At the SevenNet-0 (machine-learned potential) level, PdNi3Ag2Sn2 (Pm, #6) shows an arithmetic mean of the Voigt and Reuss shear moduli of 20.43 GPa, a modulus of elasticity (Hill average) of 58.03 GPa, a Poisson's ratio from the Hill-averaged bulk and shear moduli of 0.420, a longitudinal sound velocity v_l (polycrystalline) of 3.893 km/s, a S-wave velocity of the polycrystalline material of 1.444 km/s and a Debye temperature from elastic constants of 195.4 K.
At the GGA-PBEsol level, TiBi2S6 (Fdd2, #43) shows a computed band-gap energy of 0.77 eV.
According to GGA-PBEsol, AlIn2GaAs4 (P-42m, #111) (+1.6% uniaxial strain along [001], other dimensions held) (remark: doubtful: the gap is so narrow that the bands may be crossed or inverted) has a computed band-gap energy of 0.12 eV.
At the HSE06@PBE level, In3Ga3S2Se4 (Cm, #8) shows a computed E_g (direct) of 1.450 eV.
At the r²SCAN level, Co3NiSi8 (Cmmm, #65) (+1% uniaxial strain along [010]) shows a density of electronic states g(E) within roughly 0.4 eV on either side of the Fermi level of 0.242 states/eV per atom, a strain energy of 0.518 meV per atom and a uniaxial stress (+ tensile, − compressive) of 1.437 GPa.
According to GGA-PBEsol, bcc Ir has a density of electronic states g(E) within roughly 0.2 eV on either side of the Fermi level of 1.879 states/eV per atom, a spin polarization near the Fermi level of -10.73 %, a maximum atom-resolved spin moment of 0.391 μ_B and an E − E_fcc of 657.5 meV per atom.
According to PET-OMat-S (machine-learned potential), Hf4Zr2SiGeO16 (P-4m2) has a volume of 12.4 Å3/atom.
At the PET-MAD-S 1.6+D3(BJ) (machine-learned potential) level, InB5N5P (Cm) shows a volume of 12.6 Å3/atom.
At the GGA-PBEsol level, TaHfC2 (P4/mmm, #123) shows a ΔE_f of -0.87 eV per atom.
According to GGA-PBE, Sb4GaVO10 (Cm, #8) (-0.8% biaxial strain in the (001) plane) has a strain energy of 0.892 meV per atom and an average in-plane stress (σ_xx + σ_yy)/2 (tensile > 0) of -0.888 GPa.
At the GGA-PBEsol level, Y2GeSiO7 (C2/m, #12) (C2/m order with 0% unlike pairs) shows a volume of 13.5 Å3/atom.
According to PBE+D2, MoSTe (R3m) (at 1 GPa) has an effective mass of electrons of 0.60 m_0.